- MgLa$_{3}$Mn (space group No. 221): PBEsol mean density of states in a window of roughly ±0.2 eV centred on E$_{F}$ 1.172 states/eV per atom
- VPd$_{6}$Au$_{2}$ (space group No. 12), +3% shear, axes [001] and [010]: r²SCAN mean density of states in a window of roughly ±0.2 eV centred on E$_{F}$ 0.794 states/eV per atom, spin polarisation of the electronic states near the Fermi level 33.87 %, largest single-site spin moment (m$_{max}$) 1.910 μB, energy difference ΔE with respect to the unstrained lattice 3.493 meV/atom, shear stress τ 2.421 GPa
- HfAg$_{4}$Zn (space group No. 216): LDA mean density of states in a window of roughly ±0.2 eV centred on E$_{F}$ 0.299 states/eV per atom
- Pd$_{3}$Al (space group No. 221): MVS mean density of states in a window of roughly ±0.2 eV centred on E$_{F}$ 0.711 states/eV per atom, mean Fermi velocity ⟨v$_{F}$⟩ 3.789 10⁵ m/s
- TiMo$_{4}$Cu (space group No. 216): PBEsol mean density of states in a window of roughly ±0.2 eV centred on E$_{F}$ 1.246 states/eV per atom, polycrystalline shear modulus in the Voigt-Reuss-Hill approximation 61.92 GPa, Young's modulus (Voigt–Reuss–Hill average) 168.0 GPa, elastic modulus C$_{11}$ 249.3 GPa, elastic modulus C$_{12}$ 168.7 GPa, elastic modulus C$_{44}$ 82.56 GPa
- LiYbAg$_{2}$Sb$_{2}$ (space group No. 164): HSE06 mean density of states in a window of roughly ±0.2 eV centred on E$_{F}$ 0.325 states/eV per atom
- NiNO$_{2}$F$_{6}$ (space group No. 65): r2SCAN+D3(BJ) (remark: doubtful: the average over energy may be far from the value at the Fermi level itself, and can even change the other way) mean density of states in a window of roughly ±0.2 eV centred on E$_{F}$ 0.622 states/eV per atom
- BaAg$_{2}$VTeS$_{2}$Se (space group No. 1), lattice fixed to that of BaAg$_{2}$HfTeS$_{2}$Se: r²SCAN mean density of states in a window of roughly ±0.2 eV centred on E$_{F}$ 0.306 states/eV per atom, spin polarisation of the electronic states near the Fermi level 100 %, largest single-site spin moment (m$_{max}$) 1.179 μB
- Co$_{3}$CuAl$_{4}$ (space group No. 10): PBEsol mean density of states in a window of roughly ±0.2 eV centred on E$_{F}$ 0.550 states/eV per atom
- CuCl2, sheet, +2.4% uniaxial strain in its plane, at right angles to a shortest lattice vector: r²SCAN (remark: doubtful: the run may have ended in a false, metastable or unconverged electronic or spin state) mean density of states in a window of roughly ±0.2 eV centred on E$_{F}$ 1.090 states/eV per atom
- ZrScGa$_{4}$ (space group No. 191): PBEsol mean density of states in a window of roughly ±0.2 eV centred on E$_{F}$ 0.287 states/eV per atom
- PbZnSe2 (space group P4/mmm), on the lattice of PbCdSe2: HSE06 mean density of states in a window of roughly ±0.2 eV centred on E$_{F}$ 0.152 states/eV per atom, mean Fermi velocity ⟨v$_{F}$⟩ 7.737 10⁵ m/s